Calculated properties

compound	system	method	remark	quadrupole interaction constant C_Q of the ⁷¹Ga nucleus [MHz]
InGaZnO$_{4}$ in the amorphous state	Ga atom (bonded to 4 O; 2.81 Å from the defect) at an O vacancy holding one H (charge -1; as H on metal; the missing O was bonded to 2 Ga and 1 Zn; nearest metals In at 2.0 Å, In at 2.1 Å, In at 2.4 Å, Ga at 2.8 Å and Ga at 3.5 Å)	LAK on r2SCAN geometries	such values missed their lab check; a learned potential made the glass; it may ionize in a larger cell; metals trap two of the electrons, and in HSE06 such forms are almost never as stable as charge +1	23.6